* an O vacancy near the interface of monoclinic HfO2(001) on amorphous SiO2, 1.5 Å into the monoclinic HfO2 from interface 1: r2SCAN (remark: one site in one model; one charge is only metastable; the defect moves or rebonds away from this site; its rebonding leaves an atom further out short of a bond; the same calculation in HSE06 missed its lab check) height of the 0/-1 charge-state transition level above the valence band maximum of monoclinic HfO2 4.86 eV, height of the 0/-2 charge-state transition level above the valence band maximum of monoclinic HfO2 4.68 eV